Calculated properties

Formula & Space group & Method & Result \\
\hline
LuScSb$_2$ & R$\bar{3}$m, rhombohedral & r2SCAN+rVV10 & theoretical density 7.26 g/cc; signed distance to the hull of all other phases (positive above) 4 meV/atom; cohesive energy of the solid 4.75 eV atom⁻¹; DOS at E$_F$ 0.13 per eV per atom \\
FeRuIrGe & F$\bar{4}$3m, cubic & r2SCAN & theoretical density 12.95 g/cc; signed distance to the hull of all other phases (positive above) 44 meV/atom; cohesive energy of the solid 5.70 eV atom⁻¹; DOS at E$_F$ 0.54 per eV per atom \\
LuScTi$_4$Ni$_8$Pd$_{10}$ & P4/mmm, tetragonal & r2SCAN & theoretical density 9.77 g/cc; signed distance to the hull of all other phases (positive above) 101 meV/atom; cohesive energy of the solid 4.94 eV atom⁻¹; DOS at E$_F$ 0.27 per eV per atom \\
TlHf9TaO21 & P-1 & r2SCAN & theoretical density 9.91 g/cc; signed distance to the hull of all other phases (positive above) 58 meV/atom; cohesive energy of the solid 7.50 eV atom⁻¹ \\